Computed values

r²SCAN gives the Ti_Si–Vac_C center in 4H-carborundum (on the hexagonal site of C and the quasi-cubic site of Si, net spin 1 μB at charge +1 and 0 μB at charge 0) (remark: the spin is unsure) a mass-weighted displacement ΔQ between the charge states (+1/0) of 1.23 amu^½ Å and a largest displacement of an atom between the charge states (+1/0) of 0.10 Å.
harmonic transition-state theory on rev-vdW-DF2 gives NH(ads) + O(ads) → OH(ads) + N(ads) on Si-terminated Mo3Si(110) (remark: this method missed its lab check on barriers) a log10 of the forward rate constant in s⁻¹ (200 °C, per site at unit coverages) of 6.5, a log10 of the forward rate constant in s⁻¹ (300 °C, per site at unit coverages) of 7.6, a log10 of the forward rate constant in s⁻¹ (400 °C, per site at unit coverages) of 8.4 and a log10 of the backward rate constant in s⁻¹ (300 °C, per site at unit coverages) of 12.7.
ωB97M-V//ωB97X-D3(BJ) predicts that the gas-phase dissociation Mo(NtBu)Br2⁻ → MoBr2⁻ + NtBu (remark: not checked against measurements; a ground state's spin is unsure) has a dissociation energy at 0 K of 3.90 eV.
PBE0-D3(BJ)//ωB97X-D3(BJ) gives the gas-phase dissociation Mo(CO) → Mo + CO (remark: not checked against measurements) a bond dissociation energy at 0 K of 0.57 eV.